DFT results

Crystal & Space group & System & Theory & Result \\
\hline
GaO$_{2}$Pd & #166 & - & DFT-r2SCAN & length of lattice vector a 2.928 Å; lattice parameter c 18.22 Å; calculated density 7.661 g/cm3; average distance from each atom to its closest neighbor 1.984 Å; closest atom–atom distance 1.972 Å \\
AgHfZn$_{14}$ & #38 & - & DFT-PBEsol & length of lattice vector a 8.413 Å; b lattice parameter 6.246 Å; lattice parameter c 9.082 Å \\
BaBiMg$_{2}$Sb & #156 & - & DFT-r2SCAN & length of lattice vector a 4.837 Å; lattice parameter c 8.247 Å \\
Sc3Rh2PdGa3 & P-62m & - & DFT-r2SCAN & length of lattice vector a 7.190 Å; lattice parameter c 3.382 Å; calculated density 7.198 g/cm3; average distance from each atom to its closest neighbor 2.662 Å; closest atom–atom distance 2.592 Å \\
AgAuNi$_{2}$Sn$_{4}$ & #12 & - & DFT-r2SCAN & length of lattice vector a 12.88 Å; b lattice parameter 4.108 Å; lattice parameter c 7.123 Å \\
Mg$_{2}$Pt$_{9}$Zr & #123 & - & DFT-r2SCAN & length of lattice vector a 3.969 Å; lattice parameter c 11.82 Å \\
Hf$_{4}$InMgN$_{2}$ & #187 & - & DFT-r2SCAN & length of lattice vector a 3.234 Å; lattice parameter c 15.00 Å; calculated density 10.77 g/cm3; average distance from each atom to its closest neighbor 2.463 Å; closest atom–atom distance 2.239 Å \\
O$_{9}$Sc$_{4}$Sr$_{3}$ & #146 & point defect Y$_{Sr}$ (site 3 of 3), 1 out of 6 & DFT-r2SCAN & length of lattice vector a 5.641 Å; lattice parameter c 23.69 Å; avg. dopant–NN distance (3 neighbors) 2.255 Å; change in cell volume per atom -0.712 % \\
CoGaZr$_{4}$ & #124 & - & DFT-r2SCAN & length of lattice vector a 6.544 Å; lattice parameter c 5.455 Å \\
Ge$_{3}$Y$_{5}$ & #193 & point defect Zr$_{Y}$ (8-fold site), 1 out of 20 & DFT-r2SCAN & length of lattice vector a 8.478 Å; lattice parameter c 6.390 Å; avg. dopant–NN distance (8 neighbors) 3.033 Å; change in cell volume per atom -1.248 % \\
AuGa$_{3}$Mg$_{3}$Pd$_{2}$ & #189 & point defect Mn$_{Mg}$, 1 out of 9 & DFT-r2SCAN & length of lattice vector a 7.362 Å; lattice parameter c 3.186 Å; avg. dopant–NN distance (13 neighbors) 2.909 Å; change in cell volume per atom -0.754 % \\
Ti3Nb2Al2C3 & R-3m & - & DFT-r2SCAN & length of lattice vector a 3.081 Å; lattice parameter c 48.96 Å \\
CHfNTi & #99 & point defect P$_{C}$ (site 1 of 3), 1 out of 12 & DFT-r2SCAN & length of lattice vector a 3.168 Å; lattice parameter c 13.45 Å; avg. dopant–NN distance (6 neighbors) 2.346 Å; change in cell volume per atom 1.984 % \\
MoSi2-type PdTi$_{2}$ & #139 & point defect Fe$_{Pd}$, 1 out of 9 & DFT-r2SCAN & length of lattice vector a 3.085 Å; lattice parameter c 9.906 Å; avg. dopant–NN distance (8 neighbors) 2.659 Å; change in cell volume per atom -1.318 % \\
OZr$_{3}$ & #167 & point defect H$_{O}$, 1 out of 8 & DFT-r2SCAN & length of lattice vector a 5.660 Å; lattice parameter c 15.58 Å; avg. dopant–NN distance (6 neighbors) 2.305 Å; change in cell volume per atom 0.051 % \\
C$_{8}$Si$_{5}$Ti$_{3}$ & #160 & - & DFT-PBEsol & length of lattice vector a 3.144 Å; lattice parameter c 63.08 Å \\